Calculated properties

Compound	Method	Result
In0.4375Ga0.5625As0.3125P0.6875/In0.4375Ga0.5625P on GaAs(001)	HSE06 + spin-orbit coupling	electron barrier from the first layer into the second 0.157 eV; hole barrier from the first layer into the second 0.233 eV; theoretical first layer's gap 1.57 eV; theoretical second layer's gap 1.95 eV
W (110) (Im-3m) covered by tetragonal Zr2Ni (110), coincidence cell 2	r2SCAN+rVV10	work of separation 4.68 J/m²; shortest distance across 2.78 Å; contact potential -1.51 eV